First-principles data

Q: What does HSE06 ΔSCF on r2SCAN+rVV10 geometries give for a C atom (bonded to 2 H and 2 C) of intact adsorbed EtCOOH on dried amorphous SiO2 surface with strained, exposed Si and a free OH density of 1.4 nm⁻² (adsorbate coverage of 0.69 per nm²) (remark: its lab check passed, but had no case like this; one small patch, and a learned potential made the glass; the surface is metastable, as it has a lower form; at best metastable, as a reacted form is lower)?
A: The core-level C 1s binding energy (from the vacuum level of the adsorbate-free surface, calibrated to one measured line) is 292.12 eV.